DFT results

Formula & Symmetry & Case & Functional & Remark & Result \\
\hline
Cu$_2$Al$_3$ & P$\bar{3}$m1, trigonal & (11$\bar{2}$0) face, 8.2-Å-thick slab & DFT (PBEsol) & doubtful & mean density of states in a window of roughly ±0.2 eV centred on E$_F$ 0.253 states/eV per atom \\
Fe$_2$Co$_2$Ge & R$\bar{3}$m, rhombohedral & (0001) face, 4.1-Å-thick slab & DFT (PBEsol) & - & mean density of states in a window of roughly ±0.2 eV centred on E$_F$ 0.659 states/eV per atom; spin polarization around the Fermi energy 7.76 %; highest spin moment of any atom 2.910 Bohr magnetons \\